Computed values

LAK on r2SCAN geometries predicts that an O atom (bonded to 1 In and 2 Ga; 2.87 Å from the defect) at an O vacancy (charge +2; the missing O was bonded to 3 Ga; nearest metals Ga at 1.7 Å, Ga at 2.1 Å, Ga at 2.2 Å, Ga at 2.4 Å and Ga at 3.2 Å) in amorphous In-Ga oxide (In:Ga = 1:5) (remark: such values missed their lab check; a learned potential made the glass) has a quadrupole coupling C_Q of ¹⁷O of 5.28 MHz.
LAK on r2SCAN geometries gives an O atom (bonded to 2 In, 1 Ga and 1 Zn; 2.85 Å from the defect) at an O vacancy holding one H (charge +1; as H on metal; the missing O was bonded to 2 Ga and 1 Zn; nearest metals Ga at 1.8 Å, Zn at 2.1 Å, Ga at 2.3 Å, Zn at 2.9 Å and In at 3.2 Å) in amorphous oxide with a metal composition of In:Ga:Zn = 2:1:2 (remark: such values missed their lab check; a learned potential made the glass) a quadrupole coupling C_Q of ¹⁷O of 3.23 MHz.
HSE06 on r2SCAN geometries predicts that an O atom (bonded to 3 Ga; 2.50 Å from the defect) at interstitial H (charge +1; as a hydroxyl; nearest metals Ga at 2.4 Å, Ga at 2.5 Å, Ga at 2.8 Å, Ga at 3.3 Å and Ga at 3.3 Å) in a-Ga$_2$O$_3$ (remark: such values missed their lab check; a learned potential made the glass; includes a lasting rearrangement of the glass) has a quadrupole coupling C_Q of ¹⁷O of 5.97 MHz.
HSE06 on r2SCAN geometries gives an O atom (bonded to 1 In and 3 Zn; 3.32 Å from the defect) at interstitial H (charge -1; as a hydroxyl; nearest metals Ga at 2.4 Å, Ga at 2.5 Å, Zn at 2.6 Å, Zn at 2.7 Å and In at 2.8 Å) in amorphous oxide with a metal composition of In:Ga:Zn = 1:3:2 (remark: such values missed their lab check; a learned potential made the glass; metals trap two of the electrons, and in HSE06 such forms are almost never as stable as charge +1) a quadrupole coupling C_Q of ¹⁷O of 3.02 MHz.
DFT (r2SCAN) gives an O atom (bonded to 2 In and 2 Zn; 3.73 Å from the defect) at an O vacancy (charge +2; the missing O was bonded to 1 In, 1 Ga and 2 Zn; nearest metals Ga at 2.0 Å, Zn at 2.1 Å, Zn at 2.2 Å, In at 2.4 Å and Ga at 3.5 Å) in amorphous InGaZnO4 (remark: such values missed their lab check; a learned potential made the glass) a quadrupole coupling C_Q of ¹⁷O of -2.12 MHz and a field-gradient asymmetry η of 0.48.
DFT (r2SCAN) gives an O atom (bonded to 3 Ga; 2.90 Å from the defect) at an O vacancy holding one H (charge -1; as H on metal; the missing O was bonded to 3 Ga; nearest metals Ga at 1.9 Å, Ga at 1.9 Å, Ga at 2.3 Å, Zn at 3.2 Å and Ga at 3.3 Å) in non-crystalline Ga-Zn oxide of metal composition Ga:Zn = 2:1 (remark: such values missed their lab check; a learned potential made the glass; metals trap two of the electrons, and in HSE06 such forms are almost never as stable as charge +1) a quadrupole coupling C_Q of ¹⁷O of 5.44 MHz and a field-gradient asymmetry η of 0.56.
LAK on r2SCAN geometries predicts that an O atom (bonded to 1 In and 2 Ga; to 1 In, 2 Ga and 1 Zn without the defect; 2.88 Å from the defect) at an O vacancy (charge +2; the missing O was bonded to 1 In, 2 Ga and 1 Zn; nearest metals Ga at 2.4 Å, Zn at 2.5 Å, In at 2.5 Å, Ga at 2.8 Å and Ga at 3.6 Å) in amorphous oxide with a metal composition of In:Ga:Zn = 1:2:1 (remark: such values missed their lab check; a learned potential made the glass) has a quadrupole coupling C_Q of ¹⁷O of 4.14 MHz.
HSE06 on r2SCAN geometries predicts that an O atom (bonded to 1 In and 2 Ga; 3.90 Å from the defect) at an O vacancy (charge 0; the missing O was bonded to 1 In and 2 Ga; nearest metals Ga at 1.6 Å, Ga at 1.7 Å, In at 2.0 Å, Ga at 3.0 Å and Ga at 3.3 Å) in amorphous oxide with a metal composition of In:Ga:Zn = 1:4:1 (remark: such values missed their lab check; a learned potential made the glass; the sign means little, as η is near 1) has a quadrupole coupling C_Q of ¹⁷O of -2.36 MHz.
HSE06 on r2SCAN geometries predicts that an O atom (bonded to 3 In and 1 Ga; 3.08 Å from the defect) at an O vacancy (charge 0; the missing O was bonded to 1 In and 2 Ga; nearest metals Ga at 1.5 Å, In at 1.9 Å, Ga at 2.4 Å, Ga at 2.7 Å and Ga at 3.5 Å) in non-crystalline In-Ga oxide of metal composition In:Ga = 3:1 (remark: such values missed their lab check; a learned potential made the glass) has a quadrupole coupling C_Q of ¹⁷O of 2.82 MHz.
HSE06 on r2SCAN geometries gives an O atom (bonded to 3 In at 2.03 to 2.07 Å) (the lower in coupling of 2 such) in amorphous In2O3 (defect-free, quenched sample 2) (remark: such values missed their lab check; a learned potential made the glass) a quadrupole coupling C_Q of ¹⁷O of 5.07 MHz.
HSE06 on r2SCAN geometries gives an O atom (bonded to 2 Ga and 2 Zn; 2.49 Å from the defect) at an O vacancy holding one H (charge +1; as H on metal; the missing O was bonded to 2 Ga and 2 Zn; nearest metals Ga at 1.8 Å, Ga at 2.3 Å, Zn at 2.3 Å, Zn at 2.5 Å and Zn at 3.2 Å) in amorphous oxide with a metal composition of In:Ga:Zn = 1:3:6 (remark: such values missed their lab check; a learned potential made the glass) a quadrupole coupling C_Q of ¹⁷O of -2.76 MHz.
LAK on r2SCAN geometries gives an O atom (bonded to 1 In and 2 Ga; 3.26 Å from the defect) at interstitial H (charge +1; as a hydroxyl; nearest metals Ga at 2.5 Å, Ga at 2.6 Å, In at 2.7 Å, Ga at 2.7 Å and In at 2.9 Å) in non-crystalline In-Ga oxide of metal composition In:Ga = 1:2 (remark: such values missed their lab check; a learned potential made the glass; includes a lasting rearrangement of the glass) a quadrupole coupling C_Q of ¹⁷O of 2.89 MHz.
LAK on r2SCAN geometries predicts that an O atom (bonded to 1 Ga and 2 Zn; 3.64 Å from the defect) at an O vacancy holding one H (charge -1; as H on metal; the missing O was bonded to 2 Ga and 1 Zn; nearest metals Ga at 1.7 Å, Zn at 1.8 Å, Ga at 2.5 Å, Zn at 3.1 Å and Zn at 3.3 Å) in non-crystalline Ga-Zn oxide of metal composition Ga:Zn = 1:5 (remark: such values missed their lab check; a learned potential made the glass; metals trap two of the electrons, and in HSE06 such forms are almost never as stable as charge +1) has a quadrupole coupling C_Q of ¹⁷O of 4.21 MHz.
LAK on r2SCAN geometries gives an O atom (bonded to 2 In, 1 Ga and 1 Zn; 3.99 Å from the defect) at interstitial H (charge +1; as a hydroxyl; nearest metals Zn at 2.5 Å, Zn at 2.6 Å, Zn at 2.6 Å, Zn at 2.9 Å and Zn at 3.0 Å) in amorphous In-Ga-Zn oxide (In:Ga:Zn = 1:1:2) (remark: such values missed their lab check; a learned potential made the glass; includes a lasting rearrangement of the glass) a quadrupole coupling C_Q of ¹⁷O of 2.19 MHz.
DFT (r2SCAN) predicts that an O atom (bonded to 2 In and 1 Ga; 3.96 Å from the defect) at interstitial H (charge -1; as a hydroxyl; nearest metals In at 2.5 Å, Ga at 2.5 Å, In at 2.6 Å, In at 2.6 Å and In at 2.9 Å) in non-crystalline In-Ga oxide of metal composition In:Ga = 2:1 (remark: such values missed their lab check; a learned potential made the glass; it may ionize in a larger cell; metals trap two of the electrons, and in HSE06 such forms are almost never as stable as charge +1; includes a lasting rearrangement of the glass) has a quadrupole coupling C_Q of ¹⁷O of 4.56 MHz and a field-gradient asymmetry η of 0.43.
DFT (r2SCAN) predicts that an O atom (bonded to 4 Zn; 3.52 Å from the defect) at an O vacancy holding one H (charge -1; as H on metal; the missing O was bonded to 4 Zn; nearest metals Zn at 1.1 Å, Zn at 1.6 Å, Zn at 2.2 Å, Zn at 3.2 Å and Zn at 3.3 Å) in amorphous In-Ga-Zn oxide (In:Ga:Zn = 1:1:4) (remark: such values missed their lab check; a learned potential made the glass; metals trap two of the electrons, and in HSE06 such forms are almost never as stable as charge +1; includes a lasting rearrangement of the glass) has a quadrupole coupling C_Q of ¹⁷O of 3.91 MHz and a field-gradient asymmetry η of 0.65.
LAK on r2SCAN geometries gives an O atom (bonded to 2 In and 2 Zn at 1.98 to 2.36 Å) in non-crystalline In-Zn oxide of metal composition In:Zn = 1:2 (pristine structure from quench run 1) (remark: such values missed their lab check; a learned potential made the glass) a quadrupole coupling C_Q of ¹⁷O of 1.97 MHz.
DFT (r2SCAN) predicts that an O atom (bonded to 3 In and 1 Ga; 3.31 Å from the defect) at interstitial H (charge +1; as a hydroxyl; nearest metals In at 2.6 Å, In at 2.7 Å, In at 2.7 Å, Ga at 2.9 Å and In at 3.0 Å) in amorphous oxide with a metal composition of In:Ga:Zn = 10:1:1 (remark: such values missed their lab check; a learned potential made the glass; the sign means little, as η is near 1) has a quadrupole coupling C_Q of ¹⁷O of 2.28 MHz and a field-gradient asymmetry η of 0.92.
DFT (r2SCAN) predicts that an O atom (bonded to 3 In and 1 Ga; 3.62 Å from the defect) at interstitial H (charge +1; as a hydroxyl; nearest metals In at 2.7 Å, Ga at 2.7 Å, In at 2.7 Å, In at 2.8 Å and In at 2.9 Å) in amorphous oxide with a metal composition of In:Ga:Zn = 4:1:1 (remark: such values missed their lab check; a learned potential made the glass) has a quadrupole coupling C_Q of ¹⁷O of -1.89 MHz and a field-gradient asymmetry η of 0.44.
HSE06 on r2SCAN geometries predicts that an O atom (bonded to 1 In, 1 Ga and 2 Zn; 2.83 Å from the defect) at an O vacancy (charge 0; the missing O was bonded to 2 In and 2 Zn; nearest metals Zn at 1.6 Å, In at 1.9 Å, In at 2.2 Å, Zn at 2.4 Å and In at 3.5 Å) in amorphous oxide with a metal composition of In:Ga:Zn = 2:1:1 (remark: such values missed their lab check; a learned potential made the glass) has a quadrupole coupling C_Q of ¹⁷O of 3.14 MHz.
DFT (r2SCAN) predicts that an O atom (bonded to 1 In, 1 Ga and 2 Zn; 3.45 Å from the defect) at interstitial H (charge -1; as a hydroxyl; nearest metals Zn at 2.4 Å, Zn at 2.5 Å, In at 2.7 Å, Zn at 2.9 Å and Zn at 3.3 Å) in amorphous In-Ga-Zn oxide (In:Ga:Zn = 5:1:6) (remark: such values missed their lab check; a learned potential made the glass; it may ionize in a larger cell; metals trap two of the electrons, and in HSE06 such forms are almost never as stable as charge +1; the sign means little, as η is near 1) has a quadrupole coupling C_Q of ¹⁷O of -1.70 MHz and a field-gradient asymmetry η of 0.94.
LAK on r2SCAN geometries predicts that an O atom (bonded to 3 Ga; 3.01 Å from the defect) at interstitial H (charge +1; as a hydroxyl; nearest metals Ga at 2.4 Å, Ga at 2.4 Å, In at 2.9 Å, In at 3.1 Å and Ga at 3.1 Å) in amorphous oxide with a metal composition of In:Ga:Zn = 2:2:1 (remark: such values missed their lab check; a learned potential made the glass) has a quadrupole coupling C_Q of ¹⁷O of 4.12 MHz.
LAK on r2SCAN geometries gives an O atom (bonded to 1 In and 3 Zn; 2.81 Å from the defect) (the higher in coupling of 2 such) at an O vacancy holding one H (charge -1; as H on metal; the missing O was bonded to 1 In and 3 Zn; nearest metals Zn at 1.8 Å, Zn at 2.2 Å, In at 2.3 Å, Zn at 2.5 Å and Zn at 3.1 Å) in non-crystalline In-Zn oxide of metal composition In:Zn = 1:5 (remark: such values missed their lab check; a learned potential made the glass; it may ionize in a larger cell; metals trap two of the electrons, and in HSE06 such forms are almost never as stable as charge +1) a quadrupole coupling C_Q of ¹⁷O of -1.41 MHz.
HSE06 on r2SCAN geometries gives an O atom (bonded to 3 In and 1 Zn; to 3 In without the defect; 3.63 Å from the defect) at an O vacancy holding one H (charge +1; as H on metal; the missing O was bonded to 3 In and 1 Zn; nearest metals Zn at 1.6 Å, In at 2.1 Å, In at 2.6 Å, Zn at 3.0 Å and In at 3.0 Å) in amorphous In-Ga-Zn oxide (In:Ga:Zn = 5:1:3) (remark: such values missed their lab check; a learned potential made the glass) a quadrupole coupling C_Q of ¹⁷O of 3.68 MHz.